crystal  space group  functional  result
K2S2O7  C2/c, no. 15  r2SCAN meta-GGA  effective mass of holes in the c direction 15 m_e; effective mass of holes in the b direction 39 m_e
Hf3Ni2Ir  Cmmm, no. 65  r2SCAN meta-GGA  wavelength of the reflectance dip 440 nm; reflectance at the dip 38 %
CrZrSe3  R-3, no. 148  r2SCAN meta-GGA  B_0 72 GPa
Nb5WMn4  P4/mmm, no. 123  r2SCAN meta-GGA  mean ε2 over 800–2500 nm (interband only, no Drude term) 33
CuAu3GaAl  P2_1/m, no. 11  r2SCAN meta-GGA  density of electronic states at ε_F 0.24 per eV per atom
BaPd2Se4  P2_1/m, no. 11  r2SCAN+rVV10 shifted to the HSE06 gap  calculated absorption onset relative to the band gap 0.32 eV; direct absorption onset at α = 10 μm⁻¹ 1.94 eV; α_dir(589 nm) 22 per μm; limiting efficiency of a 0.5-micrometre-thick solar cell based on the direct absorption spectrum 23.8 %
EuBi3V4O16  P-4m2, no. 115  r2SCAN meta-GGA  per-atom electron population of the occupied Bi(6p) states 1.1; normalized first moment of the occupied Bi 6p projected density of states about the VBM -4.07 eV; per-atom electron population of the occupied V(3d) states 2.9; normalized first moment of the occupied V 3d projected density of states about the VBM -3.28 eV; per-atom electron population of the occupied O(2p) states 4.8; normalized first moment of the occupied O 2p projected density of states about the VBM -2.33 eV
Cs2PdPt3O6  R-3m, no. 166  r2SCAN shifted to the HSE06 gap + SOC  n(0) 2.60; high-frequency dielectric constant 6.75; optical constant n at 589 nm 2.27; long-wavelength Δn 0.746; birefringence Δn at 589 nm 0.263; direct absorption onset at α = 1 μm⁻¹ 1.36 eV
C8H19N2O2PS2  P-1, no. 2  r2SCAN+rVV10  first-neighbor distance r(H–N) 1.02 Å; first-neighbor distance r(C–H) 1.09 Å; first-neighbor distance r(C–N) 1.33 Å; first-neighbor distance r(C–O) 1.48 Å; first-neighbor distance r(P–O) 1.58 Å; first-neighbor distance r(C–S) 1.69 Å
Ti3Au4In  P4/mmm, no. 123  r2SCAN meta-GGA  real part of the dielectric constant at a wavelength of 633 nm -3.4; imaginary permittivity ε″ at 633 nm 17
HfIrGe  P-62m, no. 189  r2SCAN meta-GGA  wavelength of the reflectance dip 560 nm; reflectance at the dip 44 %
Li2MgSnS4  I-4  r2SCAN meta-GGA  convex hull distance ΔE_hull 0.0 meV per atom; energy of cohesion 3.71 eV per atom; crystal density 2.66 g/cc; ΔE_f with SOC -1.217 eV per atom
Ni5SbP  P4/mmm, no. 123  r2SCAN meta-GGA  crystal density 8.70 g/cc
C10H14ClN5O4  P2_1/m, no. 11  r2SCAN+rVV10  formation energy per atom -0.40 eV per atom
YAg7F12  P-1, no. 2  r2SCAN meta-GGA  average QTAIM charge of Ag 0.91 e; average QTAIM charge of Y 2.39 e; average QTAIM charge of F -0.73 e
Ag2SnAsS4  P1  r2SCAN meta-GGA  density of electronic states at ε_F 0.56 per eV per atom